Calculated properties

According to AK13, Sr2Ag2MgO2Se2 (I4/mmm) has a hole mass (harmonic mean over directions) of 0.749 m_e.
According to r²SCAN, trigonal PbAg2Se2 (P-3m1) has a lowest optical phonon at the zone centre (negative if imaginary) of 41.94 cm⁻¹.
At the MS1 level, orthorhombic La2NiCu (Amm2) shows an energy of formation of -0.22 eV per atom.
According to PBEsol+DMFT, C54 titanium disilicide has a largest lasting moment of a d shell in the paramagnet of 0.078 μB, a largest instantaneous moment of a d shell of 1.638 μB and a mass enhancement of the quasiparticles of 1.096.
At the HSE level, orthorhombic VWO5 (Amm2) (on the lattice of RuWO5) shows a net moment of 0.14 μB per atom.
According to TM, Nb5Ag (P4/mmm) has a volume of 17.8 Å³ per atom.
At the GGA-PBEsol level, orthorhombic YPd (Cmcm) (+1.2% uniaxial strain along [010]) (remark: without LO-TO splitting) shows a top optical phonon of 167 cm⁻¹.
At the r²SCAN level, tetragonal germanium disulphide (P41212) (remark: without LO-TO splitting) shows a top optical phonon of 432 cm⁻¹.
At the vdW-DF3-opt2 level, trigonal Cs2AgRhCl6 (P-3m1) shows a lowest optical phonon at the zone centre (negative if imaginary) of 41.03 cm⁻¹.
At the HSE level, rammelsbergite (NiAs2) (Pnnm) (remark: doubtful: it includes the strain energy of another functional's geometry) shows an energy of formation of -0.32 eV per atom.
At the vdW-DF2 level, orthorhombic Nb4Ni (Fmmm) shows a density of states within about 0.2 eV of the Fermi level of 1.161 states/eV per atom.
At the r2SCAN+rVV10 level, monoclinic distrontium stannate (P21/m) shows an energy of formation of -2.48 eV per atom.